compound; space group; functional; calculated band gap [eV]
CoI2; R-3m; HSE06 hybrid DFT; 2.68
K4Au(N3)2Cl; P-3m1; HSE06 hybrid DFT; 2.92
Rb2BeTiO4; C2221; HSE06 hybrid DFT; 5.68
TlAlTe2; P2_1/c; HSE06 hybrid DFT; 1.86